crystal	case	theory	remark	result
GaN(10$\bar{1}$0) fully covered with Ga-OH and N-H groups (one OH per top Ga, one H per top N)	N atom (in C8H25HfN4; bonded to H, 2 C and Hf) of reacted Hf(NMe2)4 (split into C6H18HfN3 (on O) and C2H7N (with H from the slab, with no bond to the surface)), 1.01 nm⁻² coverage	HSE06 ΔSCF on r2SCAN+rVV10 geometries	its lab check passed, but had no case like this; other products may be lower	N 1s binding energy (referenced to the vacuum level of the adsorbate-free surface, calibrated to one measured line) 404.56 eV; N 1s BE shift from the substrate signal 2.24 eV
antimony-doped R3m InGaZnO$_4$ with a dopant concentration of 3.1×10²¹ cm⁻³ (25% of the gallium sites)	crystalline, Ga and Zn in distinct layers, ordered neutral dopants, lattice constants fixed at pristine r2SCAN values, dopant site symmetry m, SOC neglected	LAK on r2SCAN geometries	not checked against measurements	⟨E⟩ of the Sb p level in the conduction band w.r.t. the valence band top 3.86 eV; bottom of the Sb p level in the conduction band (above the valence band edge) 3.15 eV; top of the antimony p level in the conduction band, referenced to the valence band top 4.67 eV; occupancy of the Sb-derived p level in the CB 0.0 %; share on Sb of the Sb p level in the conduction band 37 %